Computed values

| Formula | System | Method | Remark | Initial-state part of the O 1s shift (relative to O bonded to 2 O in gaseous O3) [eV] |
|---|---|---|---|---|
| (101)-oriented α-cristobalite SiO2 with a single-silanol surface concentration of 4.9 × 10¹⁴ cm⁻² | O atom (in H3O3Si; bonded to 2 O) of the adsorbed product of the step O-SiH3* + O3 → O-SiH2(OOOH)* (earlier: SiH3(NiPr2) binds at O-H and loses NiPr2 as HNiPr2), surface coverage 0.61 nm⁻² | r²SCAN ΔSCF on r²SCAN+rVV10 geometries | not checked against measurements; the product may have lower forms | -4.39 |